Calculated properties

PET-MAD-S 1.6 (machine-learned potential) predicts that cubic perovskite BaMoO₃ (+1.2% (001) biaxial strain) has a strain energy E_s of 3.716 meV atom⁻¹ and an avg. in-plane stress (+ = tension) of 3.645 GPa. r2SCAN predicts that Ni₈Re in I4/mmm, #139 has a ρ of 11.16 g/cm³, an average nearest-neighbor distance of 2.466 Å, a length of lattice vector a of 7.426 Å, a c of 3.540 Å and a mean Ni-site bond distance (CN = 12) of 2.485 Å. r2SCAN predicts that BiHfZn in P4/nmm, #129 has a density of electronic states g(E) within roughly 0.2 eV on either side of the Fermi level of 0.416 states/eV per atom. PBEsol predicts that chalcopyrite ZnSiAs2 in I-42d has a minimum optical phonon frequency ω_min at the Γ point (imaginary modes negative) of 72.18 cm-1. GAM predicts that GeO₆Ru₂ in P3̄1m, #162 has a net magnetic moment μ of 0.24 Bohr magnetons per atom. rVV10 predicts that AgCuF₆ in R3̄, #148 (remark: doubtful: the run may have ended in a false, metastable or unconverged electronic or spin state) has a highest spin moment of any atom of 0.000 Bohr magnetons. r2SCAN predicts that Ag (elemental silver) (ε_[111] = -0.8%, uniaxial) has a density of electronic states g(E) within roughly 0.2 eV on either side of the Fermi level of 0.257 states/eV per atom, a ⟨v_F⟩ of 14.75 10⁵ m/s, a direction-averaged Drude plasma frequency of 9.333 eV, a ħω_p,ab of 9.316 eV, an intraband plasma energy for polarisation parallel to the c axis of 9.367 eV and a bulk resistivity × MFP, directional mean of 8.527 10⁻¹⁶ Ω m². Measurements on unstrained Ag (Fm-3m) find a plasma energy of 9.2 eV (Drude fit with constant interband permittivity) and a plasma energy of 9 eV. r2SCAN predicts that Ba₃O₄Sr in Pm3̄m, #221 (under +1.5% shear between [110] and [001]) has an average nearest-neighbor distance of 2.731 Å, a shortest Sr–neighbor distance in the first coordination shell of 2.731 Å and a longest Sr–X distance (X = first-shell neighbor) of 2.731 Å.